First-principles data

Compound  Case  Functional  Remark  Result
a-InGaZnO (In:Ga:Zn = 3:2:1)  O atom (neighbours Ga at 1.93 Å (which has 4 O), In at 2.04 Å (4 O), In at 2.22 Å (5 O), Zn at 2.23 Å (5 O); 2.28 Å from the defect) at an O vacancy holding one H (charge -1; as H on metal; the missing O was bonded to 1 In, 2 Ga and 1 Zn; nearest metals Ga at 1.8 Å, Ga at 2.2 Å, In at 2.5 Å, Ga at 3.0 Å and Zn at 3.2 Å)  DFT-r2SCAN  such values missed their lab check; a learned potential made the glass; it may ionize in a larger cell; metals trap two of the electrons, and in HSE06 such forms are almost never as stable as charge +1; includes a lasting rearrangement of the glass  quadrupole coupling C_Q of ¹⁷O 3.37 MHz; field-gradient asymmetry η 0.72
amorphous InZnO_x (In/Zn = 2/1)  O atom (bonded to 3 In and 1 Zn; 3.23 Å from the defect) at an O vacancy (charge +2; the missing O was bonded to 3 In; nearest metals In at 1.9 Å, In at 2.2 Å, In at 2.5 Å, In at 3.0 Å and In at 3.2 Å)  DFT-r2SCAN  such values missed their lab check; a learned potential made the glass  quadrupole coupling C_Q of ¹⁷O -3.76 MHz; field-gradient asymmetry η 0.78
a-InGaZnO (In:Ga:Zn = 2:1:3)  O atom (bonded to 1 Ga and 2 Zn at 1.82 to 1.92 Å), defect-free, quenched sample 7  DFT-r2SCAN  such values missed their lab check; a learned potential made the glass  quadrupole coupling C_Q of ¹⁷O -3.15 MHz; field-gradient asymmetry η 0.76
a-InGaZnO (In:Ga:Zn = 2:1:2)  O atom (bonded to 2 Ga and 2 Zn; 3.90 Å from the defect) at an O vacancy (charge +2; the missing O was bonded to 2 In and 1 Zn; nearest metals In at 2.3 Å, Zn at 2.6 Å, Zn at 2.8 Å, In at 2.9 Å and Zn at 3.2 Å)  LAK on r2SCAN geometries  such values missed their lab check; a learned potential made the glass  quadrupole coupling C_Q of ¹⁷O 1.77 MHz
amorphous InGaO_x (In/Ga = 3/1)  O atom (bonded to 4 In; 2.65 Å from the defect) at an O vacancy holding two H (charge 0; as two H on metals; the missing O was bonded to 4 In; nearest metals In at 2.2 Å, In at 2.2 Å, In at 2.2 Å, In at 2.4 Å and In at 3.7 Å)  DFT-r2SCAN  such values missed their lab check; a learned potential made the glass  quadrupole coupling C_Q of ¹⁷O 3.07 MHz; field-gradient asymmetry η 0.41
amorphous GaZnO_x (Ga/Zn = 1/2)  O atom (neighbours Zn at 1.91 Å (which has 4 O), Zn at 1.96 Å (3 O), Zn at 2.00 Å (4 O), Zn at 2.14 Å (4 O); 2.91 Å from the defect) at an O vacancy (charge +2; the missing O was bonded to 3 Zn; nearest metals Zn at 1.8 Å, Zn at 1.9 Å, Ga at 3.0 Å, Ga at 3.1 Å and Ga at 3.2 Å)  HSE06 on r2SCAN geometries  such values missed their lab check; a learned potential made the glass; includes a lasting rearrangement of the glass  quadrupole coupling C_Q of ¹⁷O -3.55 MHz; field-gradient asymmetry η 0.67
amorphous InGaO_x (In/Ga = 1/5)  O atom (bonded to 3 Ga; to 1 In and 3 Ga without the defect; 3.42 Å from the defect) at an O vacancy with two H 4.2 and 7.2 Å away (charge +2; as one H on metal and a hydroxyl; the missing O was bonded to 3 Ga; the metals nearest to the vacant site are Ga at 1.9 Å, Ga at 2.2 Å, Ga at 2.3 Å, Ga at 3.0 Å and Ga at 3.0 Å)  DFT-r2SCAN  such values missed their lab check; a learned potential made the glass  quadrupole coupling C_Q of ¹⁷O 4.87 MHz; field-gradient asymmetry η 0.09
amorphous InZnO_x (In/Zn = 5/1)  O atom (bonded to 3 In; 3.83 Å from the defect) at an O vacancy holding one H (charge -1; as H on metal; the missing O was bonded to 3 In; nearest metals In at 1.7 Å, In at 1.9 Å, In at 2.3 Å, Zn at 3.0 Å and In at 3.8 Å)  HSE06 on r2SCAN geometries  such values missed their lab check; a learned potential made the glass; it may ionize in a larger cell; metals trap two of the electrons, and in HSE06 such forms are almost never as stable as charge +1  quadrupole coupling C_Q of ¹⁷O 3.27 MHz
amorphous In-Zn oxide (In:Zn = 1:3)  O atom (bonded to 2 In and 2 Zn; 3.13 Å from the defect) (the lower in coupling of 2 such) at an O vacancy holding one H (charge +1; as H on metal; the missing O was bonded to 1 In and 3 Zn; nearest metals Zn at 1.8 Å, Zn at 2.0 Å, In at 2.4 Å, Zn at 2.5 Å and Zn at 3.0 Å)  DFT-r2SCAN  such values missed their lab check; a learned potential made the glass  quadrupole coupling C_Q of ¹⁷O -3.66 MHz; field-gradient asymmetry η 0.50
a-InGaZnO (In:Ga:Zn = 1:4:1)  O atom (bonded to 3 In and 1 Ga; 3.10 Å from the defect) at an O vacancy holding two H (charge 0; as two H on metals; the missing O was bonded to 1 In, 1 Ga and 2 Zn; nearest metals Zn at 1.9 Å, Zn at 2.0 Å, In at 2.2 Å, Ga at 2.3 Å and Ga at 3.6 Å)  LAK on r2SCAN geometries  such values missed their lab check; a learned potential made the glass; includes a lasting rearrangement of the glass  quadrupole coupling C_Q of ¹⁷O 1.85 MHz
amorphous GaZnO_x (Ga/Zn = 2/1)  O atom (bonded to 2 Ga and 1 Zn; 3.26 Å from the defect) at an O vacancy (charge +2; the missing O was bonded to 2 Ga and 1 Zn; nearest metals Ga at 1.9 Å, Ga at 2.0 Å, Zn at 2.0 Å, Zn at 3.2 Å and Ga at 3.3 Å)  HSE06 on r2SCAN geometries  such values missed their lab check; a learned potential made the glass; includes a lasting rearrangement of the glass  quadrupole coupling C_Q of ¹⁷O 4.94 MHz
InGaZnO4 in a low-density amorphous state at 5.24 g/cm³  O atom (bonded to 3 In and 1 Zn; to 2 In and 2 Zn without the defect; 2.54 Å from the defect) at an O vacancy with one H 4.2 Å away (charge -1; as H on metal; the missing O was bonded to 2 In and 1 Zn; the metals nearest to the vacant site are In at 1.6 Å, In at 1.8 Å, Zn at 2.2 Å, Zn at 2.6 Å and In at 3.4 Å)  LAK on r2SCAN geometries  such values missed their lab check; a learned potential made the glass; metals trap two of the electrons, and in HSE06 such forms are almost never as stable as charge +1  quadrupole coupling C_Q of ¹⁷O 1.77 MHz